First-principles data

PET-MAD-S 1.6 (machine-learned potential) gives silver tin antimonide (Ag₄SnSb) in P4/mmm (+1.5% (110) biaxial strain, out-of-plane dimension fixed) a frequency of the lowest Γ-point optical mode (negative values denote imaginary frequencies) of 36.61 1/cm.

SOGGA predicts that Cd₂Zn₃S₂Se₃ in R3m has a calculated direct gap Eg,dir of 0.697 eV.

PET-OMAD-S (machine-learned potential) gives titanium zinc germanide (Ti₂ZnGe₃) in Amm2 ((100) plane strained biaxially by +1%) (remark: without LO-TO splitting) a highest phonon wavenumber at q = 0 (without LO–TO splitting) of 304 1/cm.

PET-MAD-S 1.6 (machine-learned potential) gives Ba2Zn2Al in Immm (remark: without LO-TO splitting) a highest phonon wavenumber at q = 0 (without LO–TO splitting) of 272 1/cm.